DFT results

Ge, (111)-oriented surface, 19.7 Å film, hydrogen-capped by MACE-MPA-0 (machine-learned potential) -> excess energy per unit surface area vs. the bulk and free H₂ molecules 0.289 J/m2
diamond cubic Si (Fd-3m), (001) surface, 16.3 Å film, hydrogen-capped by DFT (PBEsol) -> excess energy per unit surface area vs. the bulk and free H₂ molecules 0.492 J/m2